Simulation summary

compound & symmetry & system & theory & remark & result \\
\hline
Pb$_6$HgSTe$_6$ & No. 160 & - & HSE06 & - & calculated smallest direct gap 1.012 eV \\
VRu$_2$Zn & No. 225 & under 10 GPa & PBEsol & - & volume 12.6 Å³/atom \\
TaPd$_2$ & No. 63 & +0.8% biaxial strain parallel to (001) & MACE-MPA-0 (machine-learned potential) & doubtful & lowest optical phonon at the zone centre (negative if imaginary) 125.9 cm⁻¹ \\
AgCuAl2O4 & P-6m2 & - & LDA+U & - & volume 10.1 Å³/atom \\
K$_5$H$_4$I & No. 71 & - & HSE06 & - & calculated band gap 4.45 eV \\
ordered ZnS$_{0.875}$Se$_{0.125}$ & No. 156 & - & HSE12+SOC & - & calculated smallest direct gap 2.988 eV \\
KScSTe & No. 160 & - & LDA & - & volume 25.3 Å³/atom \\
ordered Ga$_{0.5}$Al$_{0.5}$P$_{0.75}$Sb$_{0.25}$ & No. 160 & - & HSE06 & - & calculated smallest direct gap 0.863 eV \\
ordered WIn$_{0.5}$Ga$_{0.5}$O$_4$ & No. 44 & under 3 GPa & PBEsol & - & volume 11.2 Å³/atom \\
Cs$_2$PdH$_6$ & No. 225 & - & HSE06 & - & calculated smallest direct gap 4.390 eV \\
Mg$_3$PtZn$_2$ & No. 123 & - & r²SCAN & - & density 6.616 g/cm³; mean distance to the nearest neighbour 2.770 Å; lattice constant a 3.288 Å; lattice constant c 9.256 Å; mean distance from the Zn site to its 14 nearest neighbours 3.002 Å \\
Mn$_5$Si & No. 155 & - & PBEsol & - & formation energy -0.19 eV/atom \\